Computed values

With PBE, we obtain for tetragonal NaW2O6 in P4/mmm an E_f of -2.17 eV atom⁻¹. Calculations on ZnInGaSe4 in I-4 with r2SCANh yield an E_f of -0.80 eV atom⁻¹. With r2SCAN, we obtain for tetragonal YFeN2 in P4/mmm an E_f of -1.01 eV atom⁻¹. Calculations on trigonal KMnRuBr6 in P312 with r2SCAN+U+rVV10 yield an E_f of -1.00 eV atom⁻¹.